First-principles data

PW6B95-D3(BJ)//ωB97X-D3(BJ) run on gas-phase silylation Pt(acac)2 + SiH4 → Pt(SiH3)(acac) + Hacac, Hacac: acetylacetone (enol), acac: acetylacetonate (remark: not checked against measurements; a species has a lower, rearranged form) finished: reaction enthalpy at 298 K = 100.2 kJ/mol
RPBE//r2SCAN+rVV10 run on bare wurtzite ZnO(10-10), reaction Zn* + Al(C2H5)3(g) → [1 Al in Zn's place, with 1 C2H5 adsorbed]* + Zn(C2H5)2(g) at a top Zn atom (originally bonded to 3 O), 1.34 nm² cell (remark: not checked against measurements) finished: reaction energy of the conversion = -2.48 eV